Computed values

| formula | symmetry | system | method | remark | result |
|---|---|---|---|---|---|
| PbCaSr | Pnma | +1.2% shear strain between [010] and [001] | LDA | doubtful: the gap is so narrow that the bands may be inverted | hole effective mass (harmonic mean over directions) 0.206 m₀ |
| GeH$_{3}$BCl$_{5}$NSi | P2$_{1}$/m | - | rVV10 | - | hole effective mass (harmonic mean over directions) 2.369 m₀ |
| AgBaPS$_{4}$ | I-4 | - | PBEsol+D3 | doubtful: it relaxed to a cell whose proportions differ from the given one's by over 8% | hole effective mass (harmonic mean over directions) 2.296 m₀ |
| Al$_{2}$ZnSe$_{4}$ | R-3m | +3% biaxial strain in the (0001) plane, other dimensions held | r²SCAN+D3(BJ) | - | hole effective mass (harmonic mean over directions) 0.772 m₀; strain energy 17.31 meV per atom; average in-plane normal stress (+ tensile, − compressive) 3.812 GPa |
| post-aragonite CaCO3 | Pmmn | at 2 GPa | rSCAN | doubtful | hole effective mass (harmonic mean over directions) 1.391 m₀ |
| Mg$_{2}$CaBN$_{3}$ | I4/mmm | - | LDA | - | hole effective mass (harmonic mean over directions) 0.892 m₀ |
| TaAuBr$_{6}$ | R-3 | at 2 GPa | r²SCAN | doubtful | hole effective mass (harmonic mean over directions) 0.608 m₀ |
| Mg$_{3}$CdTe$_{4}$ | Pmm2 | - | mBJ | - | hole effective mass (harmonic mean over directions) 0.573 m₀; median optical transition energy 5.545 eV |
| InAl$_{5}$P$_{2}$As$_{4}$ | P3m1 | +2% uniaxial strain along [1-100] | SCAN | - | hole effective mass (harmonic mean over directions) 0.296 m₀; strain energy 3.165 meV per atom; σ$_{uniaxial}$ (tensile > 0) 2.297 GPa |
| Ga$_{4}$CaO$_{7}$ | C2/c | +1.5% uniaxial strain along [010] | EV93 | doubtful | hole effective mass (harmonic mean over directions) 1.979 m₀ |
| Bi$_{2}$Sr$_{2}$BaO$_{6}$ | I4/mmm | - | GGA-PBEsol | - | hole effective mass (harmonic mean over directions) 0.235 m₀ |
| GaAl2Se3 | C2/m | on the lattice of GaAl2Te3 | rev-vdW-DF2 | - | hole effective mass (harmonic mean over directions) 0.937 m₀ |
| Al$_{7}$P$_{3}$As$_{3}$Sb | Imm2 | - | TM | doubtful | hole effective mass (harmonic mean over directions) 0.401 m₀ |
| K2TlBr3 | Immm | - | vdW-DF2 | doubtful | hole effective mass (harmonic mean over directions) 1.101 m₀ |
| Ca$_{4}$Sr$_{2}$SeTe$_{5}$ | C2/m | +2% uniaxial strain along [010] | GGA-PBEsol | - | hole effective mass (harmonic mean over directions) 0.329 m₀; strain energy 2.041 meV per atom; σ$_{uniaxial}$ (tensile > 0) 1.052 GPa |
| layered NbLiO$_{2}$ | - | +3% uniaxial strain along [1-100], other dimensions held | mTASK | - | hole effective mass (harmonic mean over directions) 0.622 m₀ |
| CdMgCa$_{2}$Sr$_{2}$P$_{4}$ | Cm | - | r²SCAN | - | hole effective mass (harmonic mean over directions) 0.461 m₀ |
| Hf$_{2}$N$_{2}$Se | Immm | - | r²SCAN | - | hole effective mass (harmonic mean over directions) 0.391 m₀; median optical transition energy 5.486 eV; total energy with respect to the P63/mmc structure 29.98 meV per atom |
| AlYLa$_{2}$O$_{6}$ | R-3 | - | GGA-PBEsol | - | hole effective mass (harmonic mean over directions) 1.397 m₀ |
| Cu$_{2}$YLaO$_{4}$ | P-3m1 | - | GGA-PBEsol | doubtful | hole effective mass (harmonic mean over directions) 2.389 m₀ |
| WTl$_{3}$O$_{3}$F$_{3}$ | R3 | at 4 GPa | r²SCAN | - | hole effective mass (harmonic mean over directions) 1.921 m₀ |
| Cu3TaS3Te | R3m | +2% uniaxial strain along [1-100] | SCAN | - | hole effective mass (harmonic mean over directions) 0.661 m₀ |
| rhodochrosite (MnCO3) | R-3c | - | LDA | doubtful | hole effective mass (harmonic mean over directions) 3.043 m₀ |
| ZnNa$_{2}$Br$_{4}$ | Cmmm | -1% biaxial strain in the (001) plane | GLLB-SC | doubtful | hole effective mass (harmonic mean over directions) 1.438 m₀ |